Computed values

[DFT (r2SCAN)] trigonal Y2Ge3S3Br3 (space group P-31m): mean atomic volume = 29.3 Å3/atom
[DFT-PBEsol] hexagonal La5CuSb3 (space group P6_3/mcm): bulk modulus B = 63 GPa